Calculated properties

HISS run on monoclinic Ca2ScOsO6(010) (P21/c, no. 14), film 5.6 angstroms in thickness (remark: not the ground state) finished: theoretical band gap = 3.3 eV
mBEEF run on rhombohedral LaYSeS(11-20) (R3m, no. 160), film 8.0 angstroms in thickness finished: work function = 2.6 eV
r²SCAN+SOC run on rhombohedral Rb4PtAs2(11-20) (R-3m, no. 166), film 14.5 angstroms in thickness finished: ionization energy = 2.2 eV
HSE06 hybrid DFT run on monoclinic Li2CaI4(110) (C2/m, no. 12), film 17.3 angstroms in thickness finished: surface energy = 0.2 J/m2
HSE06 hybrid DFT run on CoPd (P-3m1), (10-10) surface, 6.8 Å film (remark: doubtful) finished: work function = 4.7 eV
r2SCAN meta-GGA run on rhombohedral Ta4W3 (R-3m, no. 166), Nb-on-Ta substitution (NbTa) (next to 5 Ta and 3 W), 1 out of 16 finished: lattice constant a = 4.570 Å, lattice constant c = 19.64 Å, mean distance from the doped site to its 8 nearest neighbours = 2.791 Å, change in volume per atom = -0.006 %
DFT-LDA run on AlB2-type TiB2 (P6/mmm) finished: density of states within about 0.4 eV of the Fermi level = 0.145 states/eV per atom
N12 run on cubic K4Ta3NbO12 (Im-3m, no. 229), neutral vacant O site (VO) (next to 2 Ta), 40-atom cell, chemical potentials of the pure elements (remark: doubtful: it includes the strain energy of another functional's geometry) finished: defect formation energy = 5.9 eV
HSE06 hybrid DFT run on tetragonal ordered Sc0.625Al0.375N (P4mm, no. 99), neutral vacant Sc site (VSc) (site 1 of 4), 32-atom host supercell finished: theoretical gap between filled and empty levels = 0.000 eV
r2SCAN meta-GGA run on tetragonal BaNb7O9 (P4/mmm, no. 123) finished: density of states within about 0.4 eV of the Fermi level = 0.249 states/eV per atom
GW (G0W0 from r²SCAN) run on orthorhombic Bi2OS2 (Cmc21, no. 36) finished: median energy of the optical transitions = 4.485 eV
EV93 run on trigonal Ti3TaSn2 (P-3m1, no. 164) finished: density of states within about 0.2 eV of the Fermi level = 0.744 states/eV per atom
r2SCAN meta-GGA run on Cs2Rb2K4PdPt3Te8 (P1) (remark: doubtful) finished: hole mass (harmonic mean over directions) = 1.093 m_e
r2SCAN meta-GGA run on triclinic TaNb5As2P4 (P1, no. 1), Zr-on-Ta substitution (ZrTa), 1 out of 4 finished: substitution energy = -0.6 eV
DFT (PBEsol) run on hexagonal Hf3C2Si (P63/mmc, no. 194), Nb-on-Hf substitution (NbHf) (3-fold site), 1 out of 18 finished: density of states within about 0.4 eV of the Fermi level = 0.271 states/eV per atom
HSE06 hybrid DFT run on GaAlAsSb (P1), neutral As-on-Al antisite (site 1 of 3), 36-atom cell, from the pure elements (remark: doubtful: it includes the strain energy of another functional's geometry) finished: defect formation energy = 2.3 eV
HSE06 hybrid DFT run on rhombohedral AgNiTe2 (R-3m, no. 166), Mg-on-Ag substitution (MgAg), 1 out of 7 finished: density of states within about 0.4 eV of the Fermi level = 0.461 states/eV per atom
HSE06 hybrid DFT run on rhombohedral ordered GeTe0.75Se0.25 (R-3m, no. 166) finished: theoretical band gap = 0.3 eV
DFT (PBEsol) run on orthorhombic potassium monophosphide (P212121, no. 19), Te-on-P substitution (TeP) (6-fold site), 1 out of 16 finished: net spin moment of the cell = 1 μB, largest spin moment on one atom = 0.216 μB
HSE06 hybrid DFT run on triclinic ordered InAs0.5Sb0.5 (P1, no. 1), Sn-on-Sb substitution (SnSb) (site 1 of 2), 1 out of 8 finished: substitution energy = 1.2 eV
HSE06 hybrid DFT run on hexagonal Zr4RuAlC2(11-20) (P-6m2, no. 187), film 6.5 angstroms in thickness (remark: doubtful: it includes the strain energy of another functional's geometry) finished: surface energy = 2.0 J/m2
DFT (PBEsol) run on tetragonal Be12Nb (I4/mmm, no. 139), neutral vacant Be site (VBe) (14-fold site), 52-atom host supercell finished: density of states within about 0.4 eV of the Fermi level = 0.224 states/eV per atom
optB88-vdW run on orthorhombic Rb2GeClIBr2 (Immm, no. 71) finished: hole mass (harmonic mean over directions) = 0.133 m_e, shear modulus (Hill average) = 5.94 GPa, Young's modulus (Hill average) = 16.28 GPa, Poisson's ratio (Hill average) = 0.370, longitudinal speed of sound in a polycrystal = 2.851 km/s, transverse speed of sound in a polycrystal = 1.294 km/s
r2SCAN meta-GGA run on PtNi2Al3 (Pmmm), Si substituting for Al (next to 6 Al, 6 Ni and 2 Pt), 1 in 12 finished: substitution energy = 0.8 eV